Calculated properties

| Crystal | System | Theory | Remark | Isotropic ⁵⁵Mn HFC a_iso [MHz] | Axial hyperfine constant b(⁵⁵Mn) (A∥ = A_iso + 2b) [MHz] |
|---|---|---|---|---|---|
| gallium nitride | Li_{i}–Mn_{Ga} pair, charge +1, spin 2, about C1 symmetry, nucleus: Mn with 4 N at 1.91 to 2.13 Å and 1 Li at 2.35 Å, part of the defect and with the most spin | PBEsol on HSE06 geometries | transition-metal guests' couplings missed their lab check; the orbital term is left out, and may be large | -65.0 | 18.3 |